DFT results

At the optB86b-vdW level, Hg substituting for Al in Mo3Al2C (P4132) (1 in 8) shows a density of states within about 0.4 eV of the Fermi energy of 0.643 states/eV per atom.
According to DFT-PBEsol, CsPo (No. 194) has a bulk modulus B0 of 16 GPa.
At the r2SCAN+D3(BJ) level, Bi substituting for Ca in CaLaCuSSe2 (Cmcm) (1 in 6) shows an energy of substitution of 5.06 eV.
According to DFT-r2SCAN, Sn3As2Se6 (No. 147) has an a-axis length of 7.296 Å and a c of 6.811 Å.
According to r2SCAN+D3(BJ), a Cd-on-Ag substitution (Cd_Ag) (site 2 of 2) in Ag3PdSc3O8 (No. 12) (1-in-6 replacement) has a total spin moment ms of the cell of 1 Bohr magnetons and a highest spin magnetic moment among all atomic sites of 0.305 Bohr magnetons.
At the rVV10 level, an atomically thin sheet of Mo2SeTe3 (No. 6) (N = 3 layers) shows a density of states within about 0.2 eV of the Fermi energy of 0.311 states/eV per atom.
At the HSE12 level, an Al-on-Si substitution (Al_Si) (next to 2 Ag and 1 Si) in Ag2Y3Si4 (No. 12) (1-in-12 replacement) shows a density of states within about 0.4 eV of the Fermi energy of 0.279 states/eV per atom.
At the DFT-r2SCAN level, Zr substituting for Y (site 1 of 3) in Y5Ag (P4/mmm) (1 in 20) shows a density of states within about 0.4 eV of the Fermi energy of 1.375 states/eV per atom.